Computed values

Task: estimate the r2SCAN meta-GGA result for Ga substituting for Sn (site 2 of 2) in CaPd12Sn3 (P4/mmm) (1 in 6).
Answer: lattice parameter a 4.026 Å, unit-cell edge length c 15.93 Å, average of the 12 shortest interatomic distances from the doping site 2.777 Å and volume change per atom -0.987 %

Q: What does r2SCAN meta-GGA give for Cu6ZnAl (P-6m2)?
A: The lattice parameter a is 5.139 Å and the unit-cell edge length c is 4.203 Å.